First-principles data

We ran r2SCAN+rVV10 on rev-vdW-DF2 geometries on an ordered monolayer of the carboxylic acid C7H5F9O2 (R-COOH → RCOO* + H*, R = 1H,1H,2H,2H-perfluorohexyl, H* on a surface anion) on bare rutile TiO2(110) (remark: this kind of calculation missed its lab check; sensitive to the slab's thickness; at one density or more, protons moved, so the layer isn't quite the equation's product) and found that its energetically most favorable coverage on a per-molecule basis (out of 2.09, 2.61 and 3.49) is 2.09 molecules/nm².